DFT (PBEsol) gives aluminum gallium nitride (AlGaN2) (space group P3m1) (superlattice, 2/2 stacking) a static εr of 9.5. Measurements on AgCl (Fm-3m) find a static permittivity of 12.3 (at 2 MHz). BLYP predicts that rock-salt AgCl has a static εr of 19.6.